Calculated properties

Formula	Symmetry	Method	Mean distance from the W site to its 10 nearest neighbours [Å]
Si6TaTiW	#3	r2SCAN	2.661
Si6TaWZr	#3	r2SCAN	2.701